| Compound | Symmetry | Case | Theory | net magnetic moment μ [Bohr magnetons per atom] |
|---|---|---|---|---|
| tetragonal Y2MnIrPb2 | P-4m2 | in the unit cell of Y2MnCoPb2 | r2SCAN | 0.7 |
| rhombohedral PbNbVO6 | R3 | - | PBE+U | 0.0 |
| Na4Cr4PAs3 | Pmm2 | - | PBEsol | 0.7 |
| tetragonal Rb3CrBr6 | I4/mmm | pressure: 8 GPa | LDA+U | 0.3 |